Calculated properties

According to HSE06+D3(BJ), C12H8AuN5O3 (C2, monoclinic) (-1.5% biaxial strain parallel to (001)) (remark: doubtful) has a hole mass (harmonic mean over directions) of 1.921 m_e.
At the TASK level, HfGeN2O (Cc) (-1% biaxial strain in the (001) plane) (remark: doubtful) shows a hole mass (harmonic mean over directions) of 2.971 m_e.
At the r2SCAN+rVV10+SOC level, Ge<sub>4</sub>H<sub>8</sub>N<sub>2</sub>S<sub>2</sub> (C2/c, no. 15) shows a hole mass (harmonic mean over directions) of 2.566 m_e.
At the MGGAC level, CaSnN2 (P4/nmm) (remark: doubtful) shows a hole mass (harmonic mean over directions) of 0.688 m_e.
According to LDA, Li<sub>2</sub>CuTaSe<sub>2</sub>S<sub>2</sub> (Fmm2, no. 42) (remark: doubtful) has a hole mass (harmonic mean over directions) of 1.374 m_e.
At the HLE16 level, Ba<sub>3</sub>Sc<sub>4</sub>O<sub>9</sub> (R3, no. 146) (fixed Sr<sub>3</sub>Sc<sub>4</sub>O<sub>9</sub> cell) shows a hole mass (harmonic mean over directions) of 1.505 m_e.
At the AM05 level, rock-salt CsF (Fm-3m) shows a hole mass (harmonic mean over directions) of 1.984 m_e.
At the r2SCAN level, LaInS<sub>2</sub> (R-3m, no. 166) ((0001) plane strained biaxially by +3%, remaining dimensions unchanged) shows a hole mass (harmonic mean over directions) of 0.416 m_e, an energy relative to the unstrained cell of 15.54 meV/atom and a mean in-plane stress, positive in tension of 2.782 GPa.
According to optB88-vdW, C<sub>14</sub>H<sub>18</sub>Br<sub>2</sub>N<sub>2</sub>Pd (P-1, no. 2) (at a pressure of 6 GPa) (remark: doubtful) has a hole mass (harmonic mean over directions) of 3.777 m_e.
At the rVV10 level, C<sub>10</sub>H<sub>8</sub>N<sub>2</sub>Te<sub>2</sub> (P2<sub>1</sub>/c, no. 14) (remark: doubtful) shows a hole mass (harmonic mean over directions) of 3.198 m_e.
At the r2SCAN level, LiGaC (P6<sub>3</sub>/mmc, no. 194) shows a hole mass (harmonic mean over directions) of 0.338 m_e.
At the SCAN level, cesium hexachlorotantalate (F-43m, no. 216) (remark: doubtful) shows a hole mass (harmonic mean over directions) of 2.169 m_e.
According to GLLB-SC, MgSbTe<sub>2</sub>Br (C2/m, no. 12) (remark: doubtful) has a hole mass (harmonic mean over directions) of 0.562 m_e.
According to r2SCAN, WAlO<sub>4</sub> (C2/m, no. 12) (under biaxial strain of +3% in the (100) plane) (remark: doubtful) has a hole mass (harmonic mean over directions) of 5.448 m_e.
According to LAK, Pb<sub>4</sub>SnSe<sub>2</sub>Te<sub>3</sub> (Imm2, no. 44) (under biaxial strain of +4.5% in the (010) plane) has a hole mass (harmonic mean over directions) of 0.260 m_e, an energy relative to the unstrained cell of 22.37 meV/atom and a mean in-plane stress, positive in tension of 1.895 GPa.
At the PBEsol level, Sr<sub>4</sub>CdS<sub>5</sub> (I4/mmm, no. 139) shows a hole mass (harmonic mean over directions) of 0.628 m_e, a shear modulus (Hill average) of 32.94 GPa, a Young's modulus (Hill average) of 82.48 GPa, an elastic constant C11 of 96.50 GPa and an elastic constant C12 of 44.48 GPa.
According to LDA, Ag<sub>3</sub>SO<sub>4</sub>F (P-43m, no. 215) has a hole mass (harmonic mean over directions) of 1.259 m_e.
According to MS-B86bl, Ga2TeSe (P3m1) has a hole mass (harmonic mean over directions) of 0.313 m_e.
At the TASK level, Cs<sub>2</sub>LiYI<sub>6</sub> (Fm-3m, no. 225) (+2% [110] uniaxial strain) (remark: doubtful) shows a hole mass (harmonic mean over directions) of 1.056 m_e.
According to r2SCAN, BaGa4O7 (Pmn21) has a hole mass (harmonic mean over directions) of 2.541 m_e.
At the PBEsol level, KSrBi (P4/nmm, no. 129) (remark: doubtful) shows a hole mass (harmonic mean over directions) of 1.223 m_e.
At the WC level, sodium tin trichloride (Cm, no. 8) (remark: doubtful) shows a hole mass (harmonic mean over directions) of 1.176 m_e.
According to rVV10, C<sub>6</sub>H<sub>4</sub>BBrO<sub>2</sub> (C2/c, no. 15) ((001) plane strained biaxially by -2.25%, remaining dimensions unchanged) (remark: doubtful) has a hole mass (harmonic mean over directions) of 2.948 m_e.
At the PBEsol level, MgGaSiN<sub>3</sub> (Cc, no. 9) (under biaxial strain of +2% in the (001) plane) shows a hole mass (harmonic mean over directions) of 1.303 m_e, an energy relative to the unstrained cell of 10.07 meV/atom and a mean in-plane stress, positive in tension of 7.308 GPa.